First-principles data

crystal	space group	case	functional	result
ordered In0.8Al0.2P0.4Sb0.6	Imm2, no. 44	-	r²SCAN	volume 30 Å³ per atom
ordered Hf0.5Zr1.5MoN3	P-3m1, no. 164	-0.5% biaxial strain in the (11-20) plane	GGA-PBEsol	volume 11 Å³ per atom
WVP2Cl2	P-6m2, no. 187	-	GGA-PBEsol	density of states within about 0.2 eV of the Fermi level 0.730 states/eV per atom
NiI3O9	P3	-	PBE+U	volume 15 Å³ per atom
B20 cobalt monosilicide	-	-3% biaxial strain in the (001) plane	GGA-PBEsol	volume 10 Å³ per atom
CuAu-ordered InGaSb2	P-4m2	-	PET-MAD-S 1.6 (machine-learned potential)	energy relative to the R-3m structure -237.8 meV/atom
titanium orthosilicate	Cmmm, no. 65	+1.6% biaxial strain in the (010) plane	HSE	theoretical smallest direct gap 2.597 eV
CsAgMgSe2	P-4m2, no. 115	-	GGA-PBEsol	lowest optical phonon at the zone centre (negative if imaginary) -64.15 cm⁻¹
GaAl5N3P3	Cm, no. 8	-1% biaxial strain in the (001) plane	PBE0@PBE	theoretical band gap 1.7 eV
Al2NP	P-3m1	-	r2SCAN+rVV10	density of states within about 0.2 eV of the Fermi level 0.278 states/eV per atom; mean Fermi velocity 10.49 10⁵ m/s
RuNiCu	Fmm2, no. 42	at 5 GPa	PET-OMAD-S (machine-learned potential)	volume 12 Å³ per atom
A15 Ta3Au	-	-	GGA-PBE	density of states within about 0.2 eV of the Fermi level 1.397 states/eV per atom